Relaxed structures from a DFT study of interstitial H near the interface of ZrO2/SiO2 on Si(001)

They can include metastable forms and reference structures, such as a clean host or a free molecule. Learned potentials proposed many of the starting structures, and made any amorphous part.

A periodic cell (H5O130Si122Zr33, charge +1), relaxed in r2SCAN:
290
Lattice="10.8885 0 0 0 10.8885 0 1.0815 -0.3679 38.1182" pbc="T T T"
O 2.863 2.71 0.137
O 8.326 8.09 0.216
Si 4.036 3.84 0.307
Si 9.459 9.255 0.316
Si 1.597 1.718 0.423
Si 1.999 7.025 0.411
Si 4.102 9.358 0.44
Si 7.203 6.955 0.526
Si 7.511 1.783 0.594
Si 9.182 3.557 0.629
Si 2.822 0.028 1.625
Si 0.24 8.123 1.578
Si 8.471 0 1.748
Si 5.671 2.757 1.675
Si 3.025 5.435 1.747
Si 8.306 5.36 1.821
Si 5.63 8.17 1.77
Si 0.104 2.736 1.869
Si 4.268 1.348 2.995
Si 9.782 6.763 3.026
Si 1.533 9.506 3.024
Si 1.56 4.125 3.096
Si 7.029 9.543 3.078
Si 9.786 1.268 3.217
Si 6.926 4.074 3.184
Si 4.342 6.773 3.154
Si 5.621 -0.006 4.41
Si 2.926 2.702 4.401
Si 8.399 8.132 4.396
Si 2.91 8.156 4.411
Si 8.347 2.673 4.465
Si 0.21 5.453 4.466
Si 0.253 10.803 4.519
Si 5.641 5.432 4.561
Si 1.605 1.334 5.816
Si 6.979 1.325 5.807
Si 4.249 4.041 5.829
Si 9.731 4.053 5.803
Si 1.566 6.807 5.807
Si 7.055 6.798 5.833
Si 4.282 9.505 5.791
Si 9.732 9.459 5.822
Si 8.355 -0.047 7.14
Si 2.945 -0.026 7.188
Si 0.209 2.685 7.16
Si 5.634 2.686 7.167
Si 2.903 5.427 7.161
Si 8.388 5.407 7.191
Si 5.656 8.149 7.166
Si 11.089 8.116 7.19
Si 9.713 1.312 8.504
Si 6.999 4.034 8.528
Si 1.558 4.067 8.523
Si 4.289 6.761 8.518
Si 1.565 9.482 8.528
Si 7.023 9.501 8.534
Si 4.31 1.333 8.553
Si 9.743 6.759 8.566
Si 11.05 -0.069 9.861
Si 5.687 -0.023 9.9
Si 2.948 2.731 9.87
Si 8.346 2.654 9.885
Si 5.639 5.391 9.888
Si 11.089 5.387 9.919
Si 2.941 8.126 9.884
Si 8.363 8.125 9.905
Si 1.554 1.328 11.113
Si 9.685 4.018 11.24
Si 1.579 6.762 11.249
Si 6.987 6.754 11.244
Si 4.343 9.482 11.223
Si 7.022 1.309 11.322
Si 4.314 4.045 11.305
Si 9.7 9.484 11.296
Si 2.956 0.026 12.437
Si 11.065 2.596 12.496
Si 2.957 5.448 12.635
Si 8.319 5.386 12.606
Si 5.675 8.121 12.641
Si 11.097 8.112 12.605
Si 8.324 -0.092 12.727
Si 5.672 2.672 12.703
Si 1.542 3.982 13.78
Si 1.659 9.537 13.777
Si 9.714 6.741 13.944
Si 4.273 1.246 13.97
Si 9.775 1.256 13.985
Si 7.003 4.059 14.094
Si 4.262 6.848 14.055
Si 6.984 9.423 14.165
Si 2.63 2.44 15.132
Si 10.927 5.13 15.107
Si 0.558 0.108 15.207
Si 3.283 8.681 15.221
Si 8.728 2.907 15.251
Si 5.082 10.325 15.271
Si 5.83 5.715 15.37
Si 8.213 7.784 15.442
O 1.553 1.325 15.65
O 9.848 4.025 15.742
O 7.042 6.713 15.842
H 0.827 5.785 16.176
O 3.073 3.156 16.531
O 8.186 2.147 16.605
O 11.254 10.19 16.636
H 5.357 -0.145 16.677
O 2.489 8.495 16.687
O 5.037 5.384 16.771
O 8.942 8.097 16.899
Si 1.344 9.26 17.548
O 6.489 3.601 17.911
Si 2.546 3.307 18.046
O 10.006 5.89 17.959
Si 7.843 2.735 18.067
O 1.051 3.983 18.095
Si 9.784 7.481 18.135
Si 5.273 4.632 18.172
O 11.225 8.211 18.28
O 9.21 3.471 18.586
Si 10.486 4.499 18.646
O 3.82 4.098 18.721
O 2.138 10.123 18.688
O 2.406 1.878 18.784
O 7.362 1.591 19.089
O 5.892 5.585 19.34
O 8.945 7.694 19.549
Si 2.071 0.556 19.619
O 6.34 10.153 19.98
O 8.913 -0.125 20.137
O 11.397 0.63 20.135
Si 7.404 0.486 20.233
O 10.739 4.799 20.218
Si 6.371 5.314 20.857
Si 10.284 10.684 20.921
O 2.98 0.514 20.954
Si 9.18 8.066 21.093
O 7.851 4.758 21.202
O 10.501 9.049 21.16
Zr 5.879 8.907 21.412
H 10.995 2.383 21.538
O 5.312 4.265 21.535
O 6.337 6.803 21.529
O 7.226 1.049 21.728
O 3.214 5.828 21.753
Zr 9.789 4.661 21.885
O 4.028 8.32 21.925
O 7.915 8.733 21.93
O 10.288 2.656 22.139
O 9.453 6.814 22.105
O 2.902 3.19 22.229
Si 3.906 4.452 22.273
O 1.452 7.736 22.307
O 10.414 0.098 22.508
Si 2.945 7.246 22.477
O 5.207 10.446 22.688
Zr 3.233 1.071 22.847
O 11.38 5.02 23.214
Zr 11.54 9.273 23.337
Zr 7.622 6.752 23.353
O 2.461 10.008 23.43
Zr 6.603 0.91 23.636
O 1.539 1.783 23.666
O 4.947 2.064 23.692
O 3.855 4.68 23.921
O 6.504 5.148 23.898
O 8.4 2.121 24.033
O 8.899 4.99 23.971
O 5.893 7.744 24.038
Zr 10.387 1.579 24.062
O 3.33 7.286 24.135
Zr 1.838 3.852 24.19
Zr 4.413 9.283 24.274
O 8.737 7.546 24.844
O 11.464 7.906 24.849
O 10.757 -0.226 24.915
Zr 10.449 6.081 24.871
O 6.276 10.204 24.959
Zr 7.533 3.719 25.113
Zr 5.049 6.028 25.064
O 3.742 0.372 25.152
O 10.998 3.163 25.29
O 1.404 5.516 25.603
O 6.629 1.738 25.652
Zr 4.577 2.279 25.857
O 2.716 3.045 25.913
O 5.612 4.093 25.989
Zr 2.169 7.344 26.189
O 3.759 8.811 26.176
O 6.718 6.348 26.416
O 3.798 6.075 26.632
O 8.621 9.842 26.614
O 9.771 6.062 26.725
Zr 6.816 -0.166 26.881
Zr 8.309 7.671 26.891
O 1.513 0.858 27.038
O 8.025 3.813 27.016
O 1.325 9.181 27.044
Zr 10.54 10.47 26.965
O 9.954 1.538 27.126
Zr 3.052 10.521 27.076
Zr 0.953 2.807 27.234
O 4.76 0.911 27.458
O 6.519 8.877 27.696
Zr 6.532 4.969 28.003
O 10.002 8.029 28.136
O 1.924 6.905 28.223
O 7.319 1.182 28.321
O 10.424 4.004 28.317
O 2.305 3.768 28.421
O 4.949 3.678 28.51
Zr 8.937 2.547 28.568
Zr 3.392 5.49 28.649
O 8.024 6.27 28.677
Zr 9.962 5.939 28.917
O 5.235 6.416 28.994
O 2.834 9.733 29.039
O 10.636 10.402 29.053
Zr 0.865 8.576 29.169
Zr 5.644 1.92 29.367
O 0.854 1.95 29.526
O 7.328 3.526 29.55
Zr 5.809 8.359 29.559
O 5.462 10.55 29.827
O 3.742 1.554 30.008
O 11.062 7.014 30.282
Zr 2.336 2.99 30.369
O 9.243 1.909 30.468
O 2.881 5.124 30.517
O 7.415 8.232 30.57
Zr 3.656 10.411 30.71
Zr 10.898 0.54 30.8
O 9.567 4.706 30.911
O 4.465 8.524 31.082
O 0.948 9.427 31.077
O 5.853 2.56 31.41
Zr 7.932 3.297 31.6
O 1.966 0.937 31.774
O 1.056 3.726 31.863
Si 7.711 8.448 32.147
O 3.52 3.419 32.24
Si 10.583 4.555 32.154
O 7.076 5 32.25
O 2.431 7.257 32.443
O 9.177 7.906 32.421
Zr 11.175 7.948 32.377
O 9.869 0.123 32.483
O 7.444 10 32.491
Si 4.844 2.64 32.697
Zr 2.533 5.22 32.67
O 7.798 1.747 32.822
O 11.232 5.875 32.806
O 3.189 9.884 32.884
O 4.277 1.144 33.033
O 6.513 7.634 32.971
Si 8.389 0.282 33.124
Si 2.751 0.531 33.169
O 4.739 5.977 33.167
Zr 4.078 8.008 33.202
O 9.755 3.645 33.256
Si 6.386 5.98 33.302
O 5.447 3.34 34.037
O 11.196 8.772 34.172
O 1.922 0.824 34.483
O 2.417 5.232 34.62
O 8.246 0.089 34.738
O 7.197 5.854 34.705
Si 9.982 3.467 34.923
O 3.399 7.632 35.034
O 11.508 2.913 35.253
O 8.786 2.53 35.434
O 9.248 7.492 35.446
O 3.485 2.568 35.501
O 9.644 4.939 35.482
Si 1.954 1.984 35.632
Si 5.113 2.82 35.572
Si 10.738 8.166 35.598
O 6.196 1.59 35.707
Si 8.487 6.078 35.685
Si 2.42 6.468 35.668
Si 7.808 1.266 35.761
O 11.805 6.999 35.936
O 5.437 3.816 36.819
O 10.799 9.238 36.838
O 1.867 1.275 37.083
O 2.846 5.874 37.113
O 8.161 0.793 37.249
O 7.858 5.993 37.175
H 5.835 9.554 37.343
H 10.736 3.605 37.41
O 4.103 7.852 38.078

A periodic cell (H5O130Si122Zr33, charge +1), relaxed in r2SCAN:
290
Lattice="10.8885 0 0 0 10.8885 0 1.0815 -0.3679 38.1182" pbc="T T T"
O 2.86 2.728 0.146
O 8.324 8.109 0.213
Si 4.039 3.854 0.301
Si 9.462 9.269 0.301
Si 1.599 1.732 0.432
Si 2.005 7.043 0.41
Si 4.104 9.379 0.437
Si 7.205 6.97 0.522
Si 7.516 1.798 0.592
Si 9.188 3.576 0.626
Si 2.831 0.049 1.631
Si 0.246 8.148 1.573
Si 8.485 0.021 1.744
Si 5.679 2.781 1.673
Si 3.037 5.458 1.745
Si 8.315 5.383 1.819
Si 5.637 8.194 1.766
Si 0.11 2.763 1.873
Si 4.276 1.376 2.997
Si 9.789 6.792 3.025
Si 1.538 9.532 3.025
Si 1.567 4.155 3.095
Si 7.036 9.571 3.074
Si 9.792 1.295 3.219
Si 6.933 4.101 3.183
Si 4.35 6.801 3.154
Si 5.634 0.028 4.41
Si 2.936 2.736 4.401
Si 2.92 8.188 4.413
Si 8.409 8.166 4.396
Si 8.357 2.706 4.468
Si 0.222 5.489 4.467
Si 0.264 10.837 4.52
Si 5.653 5.466 4.56
Si 1.615 1.372 5.817
Si 6.988 1.362 5.811
Si 4.259 4.08 5.828
Si 9.742 4.092 5.805
Si 1.576 6.845 5.811
Si 7.065 6.836 5.833
Si 4.292 9.542 5.793
Si 9.742 9.498 5.823
Si 8.37 -0.004 7.144
Si 2.959 0.018 7.191
Si 0.224 2.729 7.163
Si 5.644 2.731 7.168
Si 2.919 5.471 7.164
Si 8.402 5.452 7.194
Si 0.213 8.16 7.193
Si 5.67 8.191 7.168
Si 9.725 1.361 8.508
Si 1.573 4.115 8.526
Si 7.008 4.083 8.53
Si 4.303 6.808 8.524
Si 1.577 9.53 8.532
Si 7.037 9.546 8.538
Si 4.323 1.38 8.557
Si 9.753 6.81 8.571
Si 5.704 0.028 9.903
Si 11.066 -0.017 9.866
Si 8.357 2.708 9.885
Si 2.966 2.785 9.876
Si 5.659 5.447 9.896
Si 11.108 5.444 9.918
Si 2.959 8.18 9.888
Si 8.378 8.18 9.917
Si 1.57 1.383 11.116
Si 9.694 4.084 11.231
Si 4.362 9.538 11.229
Si 7.038 1.361 11.325
Si 4.334 4.104 11.314
Si 1.594 6.822 11.252
Si 7.001 6.814 11.262
Si 9.716 9.544 11.309
Si 2.977 0.086 12.44
Si 11.068 2.661 12.479
Si 2.977 5.516 12.639
Si 8.353 5.457 12.617
Si 11.122 8.178 12.616
Si 8.341 -0.027 12.744
Si 5.697 2.729 12.707
Si 5.69 8.186 12.664
Si 1.544 4.045 13.755
Si 1.68 9.609 13.789
Si 4.293 1.307 13.972
Si 9.794 1.338 13.989
Si 9.744 6.818 13.97
Si 7.04 4.117 14.09
Si 4.265 6.92 14.077
Si 7.007 9.488 14.193
Si 2.636 2.51 15.1
Si 10.965 5.203 15.117
Si 0.571 0.188 15.207
Si 8.772 2.994 15.274
Si 5.863 5.772 15.339
Si 3.288 8.765 15.26
Si 5.099 10.396 15.289
Si 8.242 7.849 15.486
O 1.579 1.394 15.672
O 9.89 4.11 15.787
O 7.067 6.768 15.825
H 0.864 5.84 16.2
O 3.074 3.326 16.447
O 8.268 2.246 16.647
O 11.209 10.248 16.612
H 5.374 -0.059 16.692
O 5.106 5.41 16.747
O 2.49 8.625 16.729
O 8.922 8.106 16.979
Si 1.296 9.356 17.568
Si 2.647 3.369 17.993
O 6.577 3.675 17.986
Si 7.914 2.783 18.122
O 10.054 5.943 18.081
O 1.139 4.032 18.177
Si 5.338 4.701 18.161
Si 9.78 7.548 18.233
O 11.228 8.261 18.29
O 2.669 1.898 18.625
O 9.299 3.505 18.692
O 3.877 4.186 18.686
Si 10.556 4.527 18.652
O 1.991 10.248 18.729
O 7.451 1.591 19.078
O 5.886 5.673 19.34
Si 2.073 0.739 19.564
O 8.975 7.773 19.653
O 0.573 1.239 19.959
O 6.613 10.138 20.017
Si 7.522 0.575 20.316
O 10.851 4.827 20.304
O 9.112 0.238 20.468
H 0.837 5.175 20.539
Si 6.342 5.254 20.836
O 2.953 0.56 20.906
Si 10.367 1.014 21.102
O 7.795 4.57 21.059
Si 9.158 8.017 21.251
Zr 5.929 8.854 21.344
O 5.281 4.192 21.483
O 6.34 6.697 21.577
O 10.36 8.947 21.612
O 7.09 1.214 21.728
O 3.191 5.741 21.719
O 9.997 2.436 21.868
O 4.093 8.223 21.922
Zr 9.566 4.417 22.009
O 9.271 6.595 22.088
O 7.824 8.626 22.067
O 2.856 3.139 22.191
Si 3.888 4.367 22.248
O 1.498 7.639 22.235
O 10.97 0.282 22.42
Si 2.983 7.173 22.452
O 5.296 10.33 22.642
Zr 3.171 1.014 22.822
O 11.28 4.807 23.149
Zr 11.538 9.214 23.197
Zr 7.545 6.698 23.409
O 2.541 9.945 23.351
Zr 6.577 0.859 23.623
O 4.891 1.974 23.682
O 1.592 1.796 23.79
O 3.851 4.599 23.896
O 6.473 5.044 23.925
O 8.853 4.846 23.951
Zr 10.424 1.507 24.086
O 8.414 2.017 24.07
O 3.324 7.198 24.114
O 5.858 7.647 24.134
Zr 1.841 3.817 24.208
Zr 4.396 9.213 24.232
Zr 10.423 6.019 24.823
O 11.445 7.824 24.773
O 8.725 7.452 24.862
O 10.638 10.579 24.852
O 6.228 10.15 24.966
Zr 5.013 5.936 25.092
O 3.706 0.301 25.162
Zr 7.485 3.612 25.161
O 10.982 3.102 25.321
O 1.379 5.465 25.526
O 6.588 1.682 25.64
Zr 4.524 2.193 25.843
O 2.702 3.021 25.962
O 5.569 4.009 26.035
Zr 2.123 7.3 26.142
O 3.708 8.741 26.14
O 6.698 6.258 26.438
O 3.742 6.014 26.633
O 8.582 9.76 26.617
O 9.778 5.983 26.692
Zr 6.78 -0.246 26.876
Zr 8.289 7.585 26.896
Zr 10.498 10.397 26.94
O 1.469 0.781 26.991
O 7.996 3.744 27.042
O 1.28 9.116 27.009
Zr 3.02 10.449 27.044
O 9.919 1.46 27.121
Zr 0.934 2.732 27.248
O 4.717 0.856 27.46
O 6.478 8.808 27.693
Zr 6.5 4.906 28.041
O 9.976 7.954 28.121
O 1.855 6.833 28.186
O 7.277 1.117 28.316
O 10.397 3.923 28.321
O 2.264 3.732 28.439
Zr 8.904 2.468 28.564
O 4.911 3.641 28.579
Zr 3.353 5.45 28.65
O 8.028 6.189 28.679
Zr 9.968 5.868 28.901
O 5.207 6.373 28.994
O 2.809 9.652 29.012
O 10.607 10.336 29.034
Zr 0.841 8.515 29.145
Zr 5.611 1.855 29.377
O 0.858 1.875 29.517
O 7.31 3.458 29.561
Zr 5.776 8.319 29.564
O 5.413 10.49 29.828
O 3.711 1.492 30.024
O 11.043 6.966 30.277
Zr 2.323 2.948 30.374
O 9.234 1.846 30.464
O 2.843 5.098 30.524
O 7.394 8.202 30.562
Zr 3.591 10.346 30.699
Zr 10.883 0.481 30.787
O 9.56 4.649 30.91
O 4.427 8.473 31.084
O 0.962 9.378 31.055
O 5.844 2.491 31.421
Zr 7.921 3.246 31.599
O 1.944 0.888 31.786
O 1.046 3.672 31.872
Si 7.703 8.407 32.138
O 3.52 3.387 32.229
Si 10.575 4.508 32.153
O 7.063 4.948 32.253
O 9.171 7.862 32.405
Zr 11.17 7.902 32.362
O 9.865 0.065 32.48
O 2.418 7.215 32.454
O 7.439 9.954 32.505
Si 4.833 2.595 32.701
Zr 2.525 5.18 32.676
O 7.806 1.702 32.828
O 11.225 5.831 32.799
O 3.173 9.845 32.889
O 6.506 7.589 32.959
Si 8.39 0.235 33.131
O 4.254 1.113 33.063
Si 2.735 0.49 33.179
O 4.73 5.938 33.176
Zr 4.07 7.971 33.2
O 9.746 3.611 33.263
Si 6.378 5.938 33.301
O 5.441 3.306 34.035
O 11.191 8.734 34.156
O 1.912 0.791 34.498
O 2.406 5.207 34.631
O 8.247 0.059 34.75
O 7.194 5.824 34.705
Si 9.976 3.443 34.928
O 3.392 7.61 35.036
O 11.502 2.888 35.26
O 8.78 2.508 35.441
O 9.243 7.472 35.44
O 3.48 2.545 35.508
O 9.638 4.917 35.486
Si 1.949 1.96 35.637
Si 5.109 2.796 35.572
Si 10.734 8.147 35.589
O 6.192 1.566 35.715
Si 8.483 6.059 35.682
Si 2.413 6.45 35.671
Si 7.805 1.242 35.765
O 11.798 6.982 35.944
O 5.438 3.805 36.809
O 10.797 9.233 36.819
O 1.865 1.267 37.097
O 2.848 5.877 37.122
O 7.859 5.994 37.178
O 8.159 0.784 37.26
H 5.834 9.579 37.341
H 10.749 3.625 37.41
O 4.105 7.872 38.074

A periodic cell (H5O130Si122Zr33, net moment 1 μB), relaxed in r2SCAN:
290
Lattice="10.8885 0 0 0 10.8885 0 1.0815 -0.3679 38.1182" pbc="T T T"
O 2.864 2.741 0.159
O 8.328 8.123 0.226
Si 4.041 3.869 0.294
Si 9.464 9.285 0.29
Si 1.6 1.745 0.426
Si 2.009 7.06 0.401
Si 4.113 9.395 0.434
Si 7.207 6.983 0.519
Si 7.52 1.812 0.583
Si 9.194 3.591 0.621
Si 2.837 0.064 1.625
Si 0.251 8.164 1.564
Si 8.49 0.036 1.738
Si 5.684 2.796 1.666
Si 3.04 5.473 1.738
Si 8.32 5.396 1.814
Si 5.643 8.208 1.766
Si 0.114 2.775 1.87
Si 4.284 1.389 2.989
Si 9.797 6.806 3.016
Si 1.544 9.544 3.017
Si 1.574 4.167 3.089
Si 4.354 6.813 3.148
Si 7.044 9.585 3.07
Si 9.797 1.307 3.213
Si 6.939 4.114 3.176
Si 5.64 0.04 4.404
Si 2.943 2.748 4.395
Si 2.925 8.2 4.405
Si 8.417 8.178 4.389
Si 0.271 -0.04 4.512
Si 8.363 2.718 4.46
Si 0.228 5.501 4.459
Si 5.66 5.477 4.553
Si 1.622 1.381 5.809
Si 6.996 1.374 5.803
Si 4.268 4.09 5.822
Si 9.748 4.102 5.795
Si 7.073 6.846 5.825
Si 1.583 6.856 5.803
Si 9.751 9.508 5.816
Si 4.299 9.552 5.784
Si 8.379 0.008 7.134
Si 2.966 0.026 7.183
Si 0.23 2.738 7.153
Si 5.655 2.741 7.162
Si 2.927 5.481 7.154
Si 8.409 5.459 7.186
Si 0.222 8.17 7.186
Si 5.677 8.2 7.159
Si 4.332 1.388 8.545
Si 9.734 1.37 8.5
Si 1.58 4.124 8.512
Si 7.019 4.09 8.526
Si 4.312 6.816 8.516
Si 1.587 9.536 8.527
Si 7.045 9.555 8.524
Si 9.762 6.817 8.56
Si 5.713 0.034 9.889
Si 11.074 -0.01 9.858
Si 8.37 2.715 9.884
Si 2.973 2.793 9.859
Si 5.667 5.454 9.889
Si 11.118 5.45 9.906
Si 2.969 8.184 9.885
Si 8.385 8.187 9.901
Si 1.581 1.392 11.102
Si 9.713 4.093 11.227
Si 1.603 6.82 11.248
Si 7.012 6.824 11.249
Si 4.378 9.543 11.22
Si 7.044 1.363 11.315
Si 4.336 4.108 11.299
Si 9.721 9.546 11.294
Si 2.991 0.093 12.421
Si 11.092 2.67 12.476
Si 2.983 5.511 12.638
Si 8.366 5.471 12.603
Si 11.126 8.179 12.602
Si 8.345 -0.031 12.73
Si 5.694 2.731 12.688
Si 5.705 8.192 12.657
Si 1.565 4.041 13.778
Si 1.689 9.614 13.758
Si 4.298 1.307 13.964
Si 9.8 1.339 13.957
Si 9.755 6.825 13.968
Si 7.039 4.125 14.051
Si 4.277 6.923 14.063
Si 7.022 9.485 14.197
Si 2.649 2.491 15.127
Si 10.963 5.199 15.114
Si 0.566 0.181 15.175
Si 8.752 2.985 15.228
Si 3.287 8.764 15.237
Si 5.875 5.769 15.322
Si 5.105 10.393 15.277
Si 8.263 7.848 15.506
O 1.58 1.371 15.665
O 9.865 4.104 15.717
O 7.078 6.765 15.806
H 0.857 5.833 16.199
O 3.113 3.24 16.497
O 8.202 2.223 16.565
O 11.18 10.214 16.552
H 5.37 -0.059 16.679
O 5.121 5.387 16.718
O 2.47 8.609 16.687
O 8.928 8.094 16.997
Si 1.284 9.359 17.529
Si 2.635 3.397 18.028
O 6.529 3.597 17.97
O 10.081 5.939 18.05
Si 7.912 2.753 18.066
O 1.116 3.997 18.113
Si 5.357 4.694 18.147
Si 9.801 7.525 18.254
O 11.231 8.289 18.291
O 9.286 3.496 18.546
O 2.021 10.317 18.606
O 3.873 4.253 18.685
Si 10.554 4.523 18.702
O 2.745 1.989 18.817
O 7.509 1.537 19.02
O 5.982 5.675 19.278
Si 2.079 0.717 19.576
O 9.003 7.75 19.675
O 0.571 1.221 19.912
O 6.666 10.117 19.985
Si 7.555 0.566 20.298
O 10.81 4.769 20.272
O 9.141 0.246 20.511
H 3.303 2.806 20.677
Si 6.474 5.27 20.775
O 2.919 0.44 20.918
O 7.917 4.613 21.018
Si 10.413 1.024 21.109
Si 9.184 8.029 21.274
Zr 5.966 8.831 21.31
O 5.406 4.229 21.425
O 6.417 6.703 21.532
O 3.174 3.006 21.619
O 10.384 8.981 21.593
O 7.081 1.228 21.681
O 3.254 5.714 21.69
O 10.053 2.431 21.9
Zr 9.77 4.502 21.881
O 4.135 8.176 21.964
Si 3.982 4.347 22.134
O 7.848 8.641 22.072
O 9.332 6.636 22.152
O 1.526 7.629 22.227
O 11.106 0.301 22.392
Si 2.999 7.128 22.445
O 5.365 10.261 22.605
Zr 3.18 0.927 22.872
Zr 0.672 9.204 23.179
O 11.297 4.84 23.277
O 2.57 9.889 23.344
Zr 7.544 6.635 23.399
Zr 6.615 0.819 23.585
O 4.933 1.909 23.591
O 1.697 2.058 23.603
O 3.781 4.359 23.767
O 6.421 4.985 23.884
Zr 10.485 1.588 24.01
O 8.824 4.885 23.997
O 8.461 1.983 24.071
O 3.309 7.073 24.111
O 5.852 7.574 24.129
Zr 4.439 9.156 24.216
Zr 1.81 3.953 24.476
O 10.697 -0.219 24.826
Zr 10.339 6.087 24.846
O 11.444 7.85 24.768
O 8.675 7.492 24.859
O 6.209 10.12 24.959
O 3.681 0.293 25.065
Zr 7.476 3.587 25.122
Zr 5.005 5.874 25.093
O 11.001 3.031 25.393
O 6.583 1.663 25.593
O 1.251 5.512 25.705
Zr 4.47 2.133 25.772
O 5.553 4.009 26.041
O 2.672 3.053 26.104
O 3.722 8.723 26.117
Zr 2.119 7.344 26.165
O 6.632 6.292 26.419
O 3.691 5.961 26.611
O 8.581 9.783 26.597
O 9.679 6.017 26.708
Zr 6.755 -0.204 26.859
Zr 8.238 7.629 26.895
Zr 10.494 10.427 26.905
O 1.447 0.784 27.023
O 7.961 3.753 27.022
O 1.26 9.129 27.001
Zr 3.046 10.496 27.004
O 9.905 1.465 27.199
Zr 0.913 2.711 27.357
O 4.789 0.792 27.454
O 6.481 8.839 27.705
Zr 6.456 4.908 28.005
O 9.947 7.966 28.131
O 1.892 6.9 28.216
O 7.272 1.133 28.326
O 10.347 3.961 28.347
O 2.2 3.797 28.517
Zr 8.859 2.505 28.558
O 4.864 3.693 28.62
Zr 3.345 5.485 28.67
O 7.962 6.216 28.681
Zr 9.9 5.904 28.904
O 5.183 6.416 28.973
O 2.787 9.669 29
O 10.595 10.353 29.032
Zr 11.712 8.543 29.134
Zr 5.582 1.863 29.334
O 0.858 1.897 29.528
O 7.264 3.48 29.559
Zr 5.766 8.343 29.559
O 5.398 10.501 29.859
O 3.685 1.5 29.999
O 11.013 6.99 30.282
Zr 2.33 2.974 30.398
O 9.219 1.88 30.469
O 2.878 5.128 30.569
O 7.38 8.218 30.573
Zr 3.561 10.353 30.676
Zr 10.859 0.5 30.767
O 9.515 4.677 30.934
O 4.404 8.474 31.086
O 0.952 9.399 31.056
O 5.816 2.499 31.416
Zr 7.885 3.258 31.581
O 1.932 0.911 31.79
O 1.023 3.705 31.866
Si 7.683 8.426 32.146
Si 10.548 4.53 32.158
O 3.493 3.389 32.267
O 7.042 4.96 32.266
Zr 11.148 7.92 32.34
O 9.149 7.884 32.427
O 9.844 0.076 32.471
O 2.391 7.233 32.465
O 7.413 9.972 32.521
Si 4.821 2.602 32.703
Zr 2.499 5.2 32.674
O 7.788 1.723 32.838
O 11.199 5.851 32.811
O 3.157 9.858 32.892
O 6.487 7.606 32.97
Si 8.375 0.255 33.124
O 4.247 1.125 33.088
Si 2.725 0.504 33.174
O 4.713 5.954 33.191
Zr 4.055 7.989 33.179
O 9.744 3.623 33.28
Si 6.359 5.955 33.307
O 5.438 3.316 34.037
O 11.184 8.747 34.152
O 1.906 0.809 34.5
O 2.391 5.223 34.641
O 8.247 0.079 34.75
O 7.185 5.843 34.711
Si 9.972 3.461 34.931
O 3.385 7.635 35.039
O 11.496 2.904 35.279
O 8.779 2.527 35.464
O 3.477 2.56 35.526
O 9.633 4.931 35.502
O 9.239 7.488 35.453
Si 1.946 1.975 35.634
Si 5.106 2.809 35.566
Si 10.733 8.163 35.579
O 6.19 1.582 35.73
Si 8.476 6.075 35.68
Si 2.41 6.474 35.663
Si 7.804 1.258 35.762
O 11.796 7.007 35.964
O 5.435 3.821 36.808
O 10.788 9.253 36.814
O 1.865 1.279 37.1
O 2.85 5.897 37.12
O 7.853 6.011 37.181
O 8.156 0.791 37.26
H 5.846 9.594 37.341
H 10.767 3.649 37.414
O 4.114 7.888 38.08
